With HSE06-D3(BJ)//r²SCAN+rVV10, we obtain for the etch step (*Si)3SiF + HF(g) + H2O(g) → (*Si)2SiF2 + *SiH + H2O(g) (HF breaking the Si-Si back bond, with H2O as the proton's relay) on mono-H-terminated Si(111), one H per top-layer Si (1.15 nm² surface cell) (remark: not checked against measurements) a coadsorption energy of the two molecules before reaction (negative = bound) of -0.76 eV. With ωB97M-V//r²SCAN+rVV10, we obtain for the etch step (*O)SiF3 + HF(g) + H2O(g) → *OH + H2O(g) + SiF4(g) (HF breaking the last Si-O back bond, with H2O as the proton's relay; once the site has reacted with 1 HF) on hydroxylated α-quartz SiO$_2$(0001) surface with a geminal silanol density of 9.7 OH/nm² (1.44 nm² surface cell) (remark: not checked against measurements) a coadsorption energy of the two molecules before reaction (negative = bound) of -1.01 eV, a ΔE$_r$ from isolated reactants to desorbed products of -0.17 eV, a reaction energy from the separated reactants to the adsorbed products, before desorption of -0.71 eV and an energy required to desorb both product molecules into the gas phase of 0.54 eV. With rev-vdW-DF2//r²SCAN+rVV10, we obtain for the etch step (*N)2(*NH)SiH + HF(g) + H2O(g) → (*N)2(*NH)SiF + H2(g) + H2O(g) (HF replacing H, with H2O as the proton's relay) on β-Si3N4(0001) with 6.0 Si-H and 6.0 NH per nm² (1.50 nm² surface cell) (remark: not checked against measurements) a coadsorption energy of the two molecules before reaction (negative = bound) of -0.90 eV, a ΔE$_r$ from isolated reactants to desorbed products of -1.51 eV, a reaction energy from the separated reactants to the adsorbed products, before desorption of -1.84 eV and an energy required to desorb both product molecules into the gas phase of 0.33 eV.